DFT results

| Compound | Symmetry | Case | Functional | Remark | Result |
|---|---|---|---|---|---|
| Si(110) surface with each topmost Si atom capped by one hydrogen atom | - | reaction Si-H* + SiHCl3 → Si-SiHCl2* + HCl, 1.25 nm² cell, gas at 10 Pa | transition-state theory on rev-vdW-DF2//r2SCAN+rVV10 | this method missed its lab check on sticking probabilities; with estimated vibrations | log10 of the net rate per site in s⁻¹, ignoring competing reactions (150 °C) -25.5; log10 of the net rate per site in s⁻¹, ignoring competing reactions (250 °C) -20.6; log10 of the net rate per site in s⁻¹, ignoring competing reactions (350 °C) -17.3; log10 of the net rate per site in s⁻¹, ignoring competing reactions (450 °C) -14.8 |
| copper (Cu) | #225 | P at a vacancy trap site, P next to 12 Cu, including the vacancy's formation, P taken from PH3 with release of H2 | r2SCAN meta-GGA | not checked against measurements | solution energy (without zero-point energy) 0.07 eV; solution energy (with zero-point energy) -0.13 eV |
| the gas-phase protolysis SiHCl3 + HI → SiHCl2I + HCl | - | - | ωB97M-V//ωB97X-D3(BJ) | this method missed its lab check on activation energies | activation enthalpy at 298 K (from separated reactants, singlet path) 168.0 kJ/mol |
| Gd,Ge-codoped polar orthorhombic (Pca2_1) ZrO<sub>2</sub> with Gd on 6.25% and Ge on 3.12% of the cation sites and compensating vacancies on 1.56% of the O sites | - | stress-free, one quasi-random Zr29Gd2GeO63 cell | r2SCAN+rVV10 | - | mean Born effective charge of Gd 4.08 e; mean Born effective charge of Zr 5.35 e; mean Born effective charge of Ge 3.97 e; mean Born effective charge of O -2.65 e |
| zincite (zinc oxide) | - | N<sub>O</sub>, charge 0, spin 1/2, about Cs symmetry, nucleus: Zn with 1 N at 1.96 Å and 3 O at 1.97 to 1.99 Å, 1.96 Å from the atom with the most spin | r2SCAN on HSE06 geometries | its structure isn't quite that of the measured centre | quadrupole coupling eQVzz/h of ⁶⁷Zn -8.02 MHz; net spin on the atom (in its Voronoi cell) 0.030 electrons |
| Al at the coincidence interface between Ru(0001) and β-Si<sub>3</sub>N<sub>4</sub>(0001) | - | one solute atom per 1.58 nm², matched at 25:3 surface cells, rotated by 30°, Si3N4 strained by 2.6% and 2.6% | DFT (PBEsol) | the same calculation in r2SCAN missed its lab check; an idealized interface, with no sites tried inside the Si3N4; includes a transfer of charge that parted faces wouldn't have | Rice-Wang change in the work of separation per solute atom (negative if embrittling) (solute on the Si3N4 fracture surface) 1.55 eV |
| amorphous HfO2 with 6.7 OH per nm² | - | C atom (bonded to 3 H and N; one of 8 alike) of intact adsorbed Hf(NMe2)4, coverage 0.84 per nm² | PBEsol ΔSCF on r2SCAN+rVV10 geometries | not checked against measurements; one small patch, and a learned potential made the glass; at best metastable, as a reacted form is lower; a bond of the surface opens | core-level C 1s binding-energy shift (relative to C bonded to 3 H and N in gaseous Hf(NMe2)4) -0.71 eV |
| Al on Ta's site in amorphous Cu50Ta50 | - | mean over sites | RPBE on r2SCAN geometries | the same calculation in r2SCAN missed its lab check; a learned potential made the glass; only 2 sites gave a value; sites were chosen for an easy hop of the host's atom | activation energy of the vacancy hop relative to Ta's own (barrier difference less binding) -0.15 eV |
| c-C(CH<sub>3</sub>)CH<sub>2</sub>CH<sub>2</sub>CH<sub>2</sub>CH<sub>2</sub>/Ir(211) | - | - | rev-vdW-DF2 | - | net Bader charge on the adsorbate 0.00 e; work function change on adsorption (one adsorbate per 1.09 nm²) -0.96 eV; highest harmonic wavenumber of the adsorbate 3018 cm-1 |
| zirconium diboride (ZrB<sub>2</sub>) | #191 | Zr diffusion via vacancies, self-diffusion | PBEsol on r2SCAN geometries | not checked against measurements; activation energies built on it missed their lab check | migration barrier (within the (001) plane) 6.25 eV; upper bound on the migration barrier (in all three dimensions) 8.47 eV |
| H interstitial in amorphous Ga-Zn-O (Ga:Zn = 5:1) | - | charge -1, as a hydroxyl whose O is bonded to Ga at 1.96 Å, Ga at 2.04 Å, with the next O 1.94 Å from H | r2SCAN meta-GGA | a learned potential made the glass; this method's wavenumbers just missed their lab check | harmonic O-H stretch wavenumber 3676 cm-1; O-H bond length 0.966 Å; Bader charge of H 0.58 e |
| yttrium-doped wurtzite AlN, 25% of cation sites, column-ordered along the c direction | - | stress-free, Al36Y12N48 cell | DFT (PBEsol) | the same calculation in r2SCAN+rVV10 missed its lab check | electromechanical coupling kt² 11.4 % |